Computed values

optB88-vdW//rev-vdW-DF2 predicts that the reaction Si3H8* → SiH3SiH2* + SiH3* on Si-terminated C54-TiSi2(111) precovered with 10.3 Cl per nm² (1.36 nm² cell) (remark: the same calculation in rev-vdW-DF2 missed its lab check on clean surfaces' barriers; the surface itself rearranges; the layer rearranges into a higher form than its reference, and a lower one may exist; the layer rearranges into a lower form than its reference; the layer has a lower arrangement that the search missed; the saddle has no imaginary mode on a rigid slab; counts from the reactant's rearranged layer; the top may be too high, as its layer is in a higher form than the reactant's; may include a further rebuilding of the surface) has an E_a,rev (from separately adsorbed products) of 2.11 eV.
HSE06 on r²SCAN geometries gives an H atom (of a hydroxyl; nearest O at 0.982 and 1.83 Å; its O has In at 2.18 Å (which has 5 O), In at 2.19 Å (5 O)) at interstitial H (charge +1; as a hydroxyl; nearest metals In at 2.6 Å, In at 2.6 Å, In at 3.0 Å, In at 3.1 Å and In at 3.2 Å) in a-InGaZnO (In:Ga:Zn = 10:1:1) (remark: such values missed their lab check, which had only other elements; a learned potential made the glass; includes a lasting rearrangement of the glass) a quadrupolar coupling C_Q(²H) of 0.243 MHz and a quadrupolar asymmetry of 0.08.
r²SCAN with semicore states gives a Ga atom (bonded to 4 O at 1.82 to 1.88 Å) in a-InGaZnO (In:Ga:Zn = 3:1:2) (defect-free, quenched sample 5) (remark: such values missed their lab check; a learned potential made the glass) a ⁷¹Ga quadrupolar coupling constant C_Q of 24.7 MHz.
r2SCAN gives Al on Si's site in a stack of amorphous SiO₂ between Mo(110) electrodes with 1.8 more O per nm² (9.2 Å from the electrode's outer plane at interface 1, in the amorphous SiO2, at a site bonded to 4 O, 8.9×10¹³ per cm²) (remark: one site in one model; includes a wider rearrangement of the stack; a lone defect's would differ; not checked against measurements) a formation energy at the electrode's Fermi level (against fcc Al and Si) of 0.17 eV.
HSE06 on r²SCAN+rVV10 geometries gives tetragonal P42/nmc Hf₀.₅Zr₀.₅O₂ with Al substituting 6.25% of the cation sites and charge-compensating vacancies on 1.56% of the O sites (clamped to the polar phase's (111) plane at -2% biaxial strain, in its own lowest orientation, one quasi-random Hf15Zr15Al2O63 cell) (remark: not checked against measurements; the tetragonal cell is distorted, and is tetragonal only on average) a computed E_gap (counting any defect levels) of 5.64 eV.
r2SCAN predicts that O-doped wurtzite Al₀.₇₅Sc₀.₂₅N with O on 6.25% of anion sites and charge-compensating vacancies on 2.08% of cation sites ((0001) film at 0% biaxial strain, one quasi-random Al35Sc12N45O3 cell) (remark: the same calculation in r2SCAN+rVV10 missed its lab check) has an ε_∞ perpendicular to c of 4.64 and an ion-clamped dielectric constant parallel to c of 4.80.
HSE06 predicts that Al at a substitutional site next to S at a substitutional site in elemental silicon-I (charge 0, spin 1/2, about Cs symmetry, nucleus: Si with 1 S at 2.30 Å and 3 Si at 2.34 to 2.38 Å, 4.16 Å from the atom with the most spin, mean of 2 alike) has a Voronoi spin population of the atom of 0.041 electrons, a local s-channel spin population (PAW-sphere projection) of 0.001 electrons, a PAW-sphere p spin population of the atom of 0.011 electrons and a N_d↑ − N_d↓ in the atom's PAW sphere of 0.001 electrons.
r²SCAN+rVV10 gives wurtzite-type AlN with boron substituted on 4.17% of the cation sites ((0001) film at 0% biaxial strain, one quasi-random Al46B2N48 cell) an effective coordination number around Al of 4.0, a mean interatomic distance from Al to its bonded neighbors of 1.886 Å, an effective coordination number around B of 4.0, a mean interatomic distance from B to its bonded neighbors of 1.666 Å, an effective coordination number around N of 3.9 and a mean interatomic distance from N to its bonded neighbors of 1.870 Å.
PBEsol gives cubic LiIrAl₂ in #225 (remark: not checked against measurements) a λ_e-ph of 0.442, a transport electron-phonon coupling constant λ_tr of 0.441 and an ω_ln (log-averaged phonon frequency) of 16.9 meV.
RPBE//rev-vdW-DF2 predicts that MoO₂Br₂(a) + SiH₃(a) → MoO₂Br(a) + SiH₃Br(a) on a Mo(111) surface (remark: this method puts whole depositions too far uphill) has a ΔE_r (each adsorbed species calculated separately) of 1.37 eV.
r²SCAN+rVV10 on rescaled rev-vdW-DF2 geometries gives atomic Cl on the Ni/Si-terminated NiSi(010) surface (axes b < a < c, 1.7 Cl atoms/nm², most stable site) (remark: the same calculation in rev-vdW-DF2 missed its lab check on pure metals) an adsorption energy (Cl taken from gaseous HCl minus ½ H2, negative if exothermic) of -1.40 eV.
HSE06 gives Ge on Al's site next to interstitial H in α-Al2O3 in R-3c (charge +1, spin 1/2, about C1 symmetry, nucleus: O with 3 Al at 1.84 to 1.96 Å and 1 Ge at 1.94 Å, 1.94 Å from the atom with the most spin) (remark: this charge is never the stable one) a ¹⁷O A-tensor eigenvalue of smallest magnitude of -123 MHz, a principal component of A(¹⁷O) with the second-largest magnitude of -123 MHz, a ¹⁷O HFC principal value A_ii (greatest in magnitude) of -185 MHz and a core contribution to the ¹⁷O Fermi contact term of 14.9 MHz.
r²SCAN ΔSCF on r²SCAN+rVV10 geometries predicts that an O atom (in a molecule with no bond to the surface; bonded to C and Si; one of 4 alike) of intact adsorbed Si(OEt)4 on amorphous SiO₂ surface at a coverage of 4.1 OH per nm² (coverage 0.69 per nm²) (remark: not checked against measurements; one small patch, and a learned potential made the glass; the surface is metastable, as it has a lower form) has an O 1s binding energy minus that of O attached to C and Si in gas-phase Si(OC2H5)4 of 0.36 eV, an initial-state part of the O 1s shift (relative to O bonded to C and Si in gaseous Si(OEt)4) of 0.95 eV and a final-state (screening) part of the O 1s shift (relative to O bonded to C and Si in gaseous Si(OEt)4) of -0.59 eV.
r²SCAN with HSE06 band edges predicts that a substitutional Ga impurity at the Al site in wurtzite aluminium nitride (with the pure elements as reservoirs) (remark: not checked against measurements) has an energy of defect formation with the Fermi level at the gap centre of 2.00 eV and a preferred defect charge q with the electron chemical potential at mid-gap of 0.00 e.
RPBE//rev-vdW-DF2 gives CH₂NHC(ads) → CH₂NC(ads) + H(ads) on Si-terminated CoSi₂(111) an energy barrier for the surface reaction from the adsorbed initial state of 1.44 eV.
RPBE//PBE0-D3(BJ) gives the gas-phase reaction Hf(N(CH3)2)3Cp → Hf(CH3NCH2)(N(CH3)2)Cp + HN(CH3)2 (remark: not checked against measurements) an enthalpy of reaction at 298 K of 156.1 kJ mol⁻¹.
r²SCAN+rVV10 gives the reaction O-H* + MoF6 → O-MoF5* + HF (first ligand exchange) on monoclinic HfO₂(1̄11) with hydroxyl coverages of 2.3 OH/nm² (terminal) and 2.3 OH/nm² (bridging) (1.31 nm² cell) (remark: other bonds change too) a TS distance between the H and F atoms that become bonded of 1.29 Å, a TS distance between the Mo and O atoms that become bonded of 2.04 Å, a d(O–H) at the TS (bond cleaved) of 1.10 Å, a d(Mo–F) at the TS (bond cleaved) of 2.97 Å and a ν_i(TS), lower bound of 238 cm⁻¹.
scalar-relativistic r²SCAN gives an isolated pair of neutral Br and Rh atoms (lowest electronic state found) a HOMO energy at 0.3 Å of -5.03 eV, a HOMO energy at 0.45 Å of -5.91 eV, a HOMO energy at 0.5 Å of -6.73 eV, a HOMO energy at 0.6 Å of -5.91 eV, a HOMO energy at 0.7 Å of -6.18 eV and a HOMO energy at 0.8 Å of -6.41 eV.
PBE0-D3(BJ) on r²SCAN+rVV10 geometries gives the reaction Si-CH3 + HF → Si-F + CH4 of one molecule with one Si-CH3 bond in OSG network (SiCOH) of composition Si₃₀C₁₀O₅₅H₃₀ with a third as many CH3 groups as silicon atoms (at one 1.83 Å bond picked for a low product, with the attacked Si bonded to 3 O and 1 C, and the leaving C to 3 H and 1 Si at angles of 110°, 111° and 112° to the bond) (remark: barely checked against measurements; the glass is a bond-switching model; probably about 0.2 eV too low, to judge by coupled cluster on molecules) a TS energy (relative to the isolated molecule and bare glass) of 1.45 eV and an activation energy relative to the molecule's lowest-energy state next to the bond of 1.43 eV.
DD-RSH-CAM gives a substitutional Zr impurity at the Y site in rhombohedral yttrium oxide fluoride (remark: less sure for a partly filled d or f shell; the host's gap may be too wide; this method missed its lab check) a (0/1+) defect level above the top of the valence band of 6.77 eV and a (0/1+) defect level below the bottom of the conduction band of 1.76 eV.
HSE06 predicts that N on O's site next to a vacancy of Ga in β-Ga2O3 in C2/m (charge +3, spin 1/2, on the Ga site with 4 O at a mean 1.84 Å and the O site with 3 Ga at a mean 1.91 Å, about Cs symmetry, nucleus: N with 3 O at 1.32 to 1.33 Å, part of the defect and with the most spin) has a ¹⁴N isotropic hyperfine coupling constant of 124 MHz, an axial part b of the ¹⁴N hyperfine interaction (A∥ = a_iso + 2b) of 31.4 MHz, a quadrupolar coupling constant C_Q for nitrogen-14 of -5.31 MHz, a η_EFG of 0.00, a Voronoi spin population of the atom of 0.491 electrons and a local s-channel spin population (PAW-sphere projection) of 0.043 electrons.
scalar-relativistic ωB97M-V gives a two-atom system of uncharged H and Kr in free space (lowest electronic state found, relative to the separate atoms) (remark: not checked against measurements) a pair potential V(r) at r = 0.25 Å of 468.6 eV, a pair potential V(r) at r = 0.3 Å of 314.5 eV, a pair potential V(r) at r = 0.35 Å of 223.5 eV, a pair potential V(r) at r = 0.4 Å of 165.4 eV, a pair potential V(r) at r = 0.45 Å of 125.5 eV and a pair potential V(r) at r = 0.5 Å of 96.51 eV.
LAK on r²SCAN geometries gives a Zn atom (bonded to 4 O; 3.42 Å from the defect) at interstitial H (charge +1; as a hydroxyl; nearest metals Zn at 2.6 Å, In at 2.7 Å, In at 2.8 Å, Ga at 3.2 Å and Ga at 3.2 Å) in a-InGaZnO₄ (low density, 5.53 g/cc) (remark: such values missed their lab check; a learned potential made the glass; includes a lasting rearrangement of the glass) a QCC C_Q for Zn-67 of 39.6 MHz.
LDA gives rutile TiO2 with 2 Sc for Ti and 1 O vacancy in 12 formula units (lowest arrangement found, stress-free, space group Pm, the ideal rutile cell's axes a ≤ b) (remark: the same calculation in r2SCAN+rVV10 missed its lab check; the rutile cell can't hold a distortion that may lower it; the cell is polar, so this may be a frozen ferroelectric's response; undoped rutile TiO2 comes out much too soft) an ω_soft (E ∥ a) of 67 cm⁻¹, an ω_soft (E ∥ b) of 67 cm⁻¹, a soft-mode frequency along the c axis of 67 cm⁻¹, a proportion of the ionic dielectric response along a arising from the soft phonon of 0.18, a fraction of the b-axis ionic permittivity due to the soft mode of 0.18 and a soft-mode dielectric strength normalised to the sum over all polar phonons (E ∥ c) of 0.10.
DD-PBE0 on HSE06 geometries predicts that a substitutional Ti impurity at the Si site in beta-trisilicon tetranitride (charge -1, spin 1/2, about Cs symmetry, nucleus: N with 2 Si at 1.67 Å and 1 Ti at 1.94 Å, 1.94 Å from the atom with the most spin) has a ¹⁴N isotropic hyperfine coupling constant of -4.51 MHz, an axial part b of the ¹⁴N hyperfine interaction (A∥ = a_iso + 2b) of -0.69 MHz, a quadrupolar coupling constant C_Q for nitrogen-14 of 1.31 MHz and a Voronoi spin population of the atom of 0.013 electrons.
r²SCAN-D4//ωB97X-D3(BJ) gives gaseous Fe(iPr-amd) (name: (N,N'-diisopropylacetamidinato)iron) (remark: not checked against measurements; a ground state's spin is unsure) a vertical ionization potential of 5.95 eV, an adiabatic IE of 5.65 eV, an electron affinity (vertical) of 0.46 eV and an adiabatic electron affinity of 0.55 eV.
PBEsol on r²SCAN geometries gives vacancy-assisted Au migration in cubic TaC (tantalum(IV) carbide) in #225 (on C's site, paired with a vacancy of C) (remark: not checked against measurements; activation energies built on it missed their lab check) an activation energy for migration in three dimensions of 3.52 eV and an energy of the highest solute–vacancy exchange transition state above the lowest-energy solute–vacancy pair of 3.38 eV.
r²SCAN ΔSCF on r²SCAN+rVV10 geometries gives a Si atom (bonded to H and 3 C) of gaseous trimethylsilane (SiHMe3) (isolated molecule) a Si 2p3/2 binding energy (referenced to the vacuum level, calibrated to one measured line) of 105.97 eV, a Si 2p3/2 binding energy shift relative to Si bonded to 4 H in gas-phase SiH₄ of -1.13 eV, an initial-state contribution to the silicon 2p3/2 chemical shift from silicon with 4 bonded hydrogen neighbours in SiH₄ vapour of -0.65 eV and a core-hole screening part of the Si 2p3/2 CLS relative to Si coordinated to 4 H in an isolated SiH₄ molecule of -0.48 eV.
RPBE ΔSCF on r²SCAN+rVV10 geometries predicts that a Si atom (bonded to 3 H and C, and to 2 Cu of the surface) of intact adsorbed SiH3Me on adsorbate-free Cu (111) facet (coverage 1.14 per nm²) (remark: not checked against measurements) has a core-level Si 2p3/2 binding-energy shift (relative to Si bonded to 3 H and C in gaseous SiH3Me, after adding the adsorbate-free surface's work function) of -1.83 eV.
r2SCAN predicts that an O atom (bonded to 4 Zn; 3.09 Å from the defect) at an O vacancy (charge 0; the missing O was bonded to 4 Zn; nearest metals Zn at 1.7 Å, Zn at 1.9 Å, Zn at 2.1 Å, Zn at 2.8 Å and Zn at 2.9 Å) in amorphous In-Zn oxide (In:Zn = 1:5) (remark: not checked against measurements; a learned potential made the glass; it may ionize in a larger cell; with the core hole its sign may differ) has an O 1s binding energy shift without final-state effects, relative to the O average in the defect-free film of -0.23 eV and an initial-state O 1s core-level binding energy shift relative to the same atom in the defect-free structure of 0.08 eV.
transition-state theory with Eckart tunneling on PW6B95-D3(BJ)//ωB97X-D3(BJ) predicts that the gas-phase reaction CoCp(CO) + SiH3OH → CoH(OSiH3)Cp(CO) (second reactant: a molecular model of a lone silanol, in its smallest model; surface modeled: silica) (remark: not checked against measurements; needs a change of spin, so may be far slower) has a log10 k_HPL (singlet pathway, T = 100 °C, k in cm³/molecule/s) of -29.7, a log10 k_HPL (singlet pathway, T = 200 °C, k in cm³/molecule/s) of -26.8, a log10 k_HPL (singlet pathway, T = 300 °C, k in cm³/molecule/s) of -24.9 and a log10 k_HPL (singlet pathway, T = 400 °C, k in cm³/molecule/s) of -23.5.
r²SCAN with HSE06 band edges + a polaron self-interaction correction predicts that Y on Hf's site in HfZrO4 in P21 (an ordered alloy) (remark: a charge may not be stable; less sure for a partly filled d or f shell; the host's gap may be too narrow; the carriers probably lie mostly on the host's atoms; this method missed its lab check) has a (1−/0) defect level above the top of the valence band of 0.82 eV and a (1−/0) defect level below the bottom of the conduction band of 4.88 eV.